- gaseous Ti(CF3)Cl3⁻, doublet, anion of: trichloro(trifluoromethyl)titanium: ωB97X-D3(BJ) lowest spin population on an individual chlorine atom from Hirshfeld analysis 0.01, maximum Hirshfeld spin population on a single Cl atom 0.03
- gaseous IrFCl2⁺, doublet, cation of: dichlorofluoroiridium: ωB97X-D3(BJ) (remark: a ground state's spin is unsure) lowest spin population on an individual chlorine atom from Hirshfeld analysis -0.03, maximum Hirshfeld spin population on a single Cl atom 0.18
- gaseous WFCl5⁺, doublet, cation of: pentachlorofluorotungsten: ωB97X-D3(BJ) lowest spin population on an individual chlorine atom from Hirshfeld analysis 0.00, maximum Hirshfeld spin population on a single Cl atom 0.50
- gaseous ScHCl2⁺, doublet, rearranged, cation of: dichlorohydridoscandium: ωB97X-D3(BJ) lowest spin population on an individual chlorine atom from Hirshfeld analysis 0.00, maximum Hirshfeld spin population on a single Cl atom 0.01
- gaseous WOCl4(C2H4)⁺, doublet, rearranged, cation of: tetrachloro(ethylene)oxotungsten: ωB97X-D3(BJ) lowest spin population on an individual chlorine atom from Hirshfeld analysis 0.00, maximum Hirshfeld spin population on a single Cl atom 0.17
- gaseous Ge(GeH3)Cl3⁻, doublet, anion of: trichloro(germyl)germane: ωB97X-D3(BJ) lowest spin population on an individual chlorine atom from Hirshfeld analysis 0.06, maximum Hirshfeld spin population on a single Cl atom 0.19
- gaseous MoF2Cl3⁻, triplet, anion of: trichlorodifluoromolybdenum: ωB97X-D3(BJ) lowest spin population on an individual chlorine atom from Hirshfeld analysis 0.06, maximum Hirshfeld spin population on a single Cl atom 0.10
- gaseous Si(CF3)Cl3⁻, doublet, anion of: trichloro(trifluoromethyl)silane: ωB97X-D3(BJ) lowest spin population on an individual chlorine atom from Hirshfeld analysis 0.05, maximum Hirshfeld spin population on a single Cl atom 0.19
- gaseous Ta(NEt)Cl3⁻, doublet, anion of: trichloro(ethylimido)tantalum: ωB97X-D3(BJ) lowest spin population on an individual chlorine atom from Hirshfeld analysis 0.02, maximum Hirshfeld spin population on a single Cl atom 0.08
- gaseous CrOCl4⁺, doublet, rearranged, cation of: tetrachlorooxochromium: ωB97X-D3(BJ) lowest spin population on an individual chlorine atom from Hirshfeld analysis 0.00, maximum Hirshfeld spin population on a single Cl atom 0.11
- gaseous Ge(allyl)Cl3⁻, doublet, anion of: (allyl)trichlorogermane: ωB97X-D3(BJ) lowest spin population on an individual chlorine atom from Hirshfeld analysis 0.07, maximum Hirshfeld spin population on a single Cl atom 0.19
- gaseous Si(SiMe3)Cl3⁻, doublet, anion of: trichloro(trimethylsilyl)silane: ωB97X-D3(BJ) lowest spin population on an individual chlorine atom from Hirshfeld analysis 0.05, maximum Hirshfeld spin population on a single Cl atom 0.16
- gaseous Si(CH2tBu)Cl3⁻, doublet, anion of: trichloro(neopentyl)silane: ωB97X-D3(BJ) lowest spin population on an individual chlorine atom from Hirshfeld analysis 0.04, maximum Hirshfeld spin population on a single Cl atom 0.17
- gaseous SiEtCl3⁻, doublet, anion of: trichloro(ethyl)silane: ωB97X-D3(BJ) lowest spin population on an individual chlorine atom from Hirshfeld analysis 0.05, maximum Hirshfeld spin population on a single Cl atom 0.17
- gaseous TaEtCl2⁻, doublet, anion of: dichloro(ethyl)tantalum: ωB97X-D3(BJ) (remark: a ground state's spin is unsure) lowest spin population on an individual chlorine atom from Hirshfeld analysis 0.01, maximum Hirshfeld spin population on a single Cl atom 0.04
- gaseous HfFCl3⁺, doublet, cation of: trichlorofluorohafnium: ωB97X-D3(BJ) lowest spin population on an individual chlorine atom from Hirshfeld analysis 0.00, maximum Hirshfeld spin population on a single Cl atom 0.50